Calculated properties

Compound	System	Theory	Remark	Smallest bonded O–Hf distance [Å]	Longest O–Hf bond length [Å]	Bond length between surface O and adsorbate Mo [Å]
bare monoclinic HfO2(-111)	surface O atom (bonded to 3 Hf, and to Mo of the adsorbate; 0.3 Å below the adsorbate-free surface's top heavy atom) beside intact adsorbed MoF6, coverage 0.76 per nm²	r2SCAN+rVV10	at best metastable, as a reacted form is lower	2.28	2.55	1.84